Task: estimate the DFT-r2SCAN result for Ti-doped Ir Σ5 (210)[001] symmetric tilt grain boundary (fcc) (Ir substitutional site, 2.8 Å off the boundary plane, 1 solute/0.83 nm²) (remark: this method missed its lab check).
Answer: energy of the segregated solute minus that of the solute on a substitutional site in bulk Ir -0.12 eV